Simulation summary

HSE predicts that a (100) slab of tetragonal CdHg2Zn2Te5 (#119) (thickness t = 4.5 Å) has an ionization energy of 5.54 eV.

r²SCAN gives a (110) thin film of Sr2V2O7 (≈12-Å-thick layer with the outermost O substituted by Se, indices in the ordered crystal's lattice basis) an ionization energy of 6.54 eV.

GGA-PBEsol predicts that a (100) slab of orthorhombic Zn2GaNO2 (#36) (thickness t = 4.8 Å) has an ionization energy of 5.55 eV.

HSEsol gives a (010) thin film of ordered Cd0.8Zn0.2S (film thickness ~10 Å, {110}-oriented with respect to the parent cubic axes, Te in place of the outermost S) an ionization energy of 5.27 eV.

HSE12 gives a (110) slab of orthorhombic Cu2HgGeS2Se2 (#42) (thickness t = 5.6 Å) an ionization energy of 6.66 eV.

HISS gives a (11-20) slab of hexagonal RbY2TlS4 (#187) (thickness t = 6.0 Å) an ionization energy of 4.79 eV.

GAM predicts that the (110) surface of K2MnHgCl6 (P-1) (10.8 Å film) (remark: not the ground state) has an ionization energy of 6.36 eV.

HISS gives a (11-20) slab of rhombohedral KMg2Cd2As3 (#166) (thickness t = 6.6 Å) an ionization energy of 5.02 eV.

HSE predicts that the (100) surface of MgAg2SiS4 (I-42m) (13.7 Å film) has an ionization energy of 6.91 eV.

r²SCAN gives the (110) surface of half-Heusler VRuSb (F-43m) (10.6 Å film) an ionization energy of 4.42 eV.

r²SCAN gives the (11-20) surface of Ga5PAs3Sb (R3m) (4.0 Å film) an ionization energy of 5.44 eV.

GGA-PBEsol predicts that a (100) slab of monoclinic ordered Ga0.5Al0.5P (#12) (thickness t = 19.3 Å) has an ionization energy of 4.74 eV.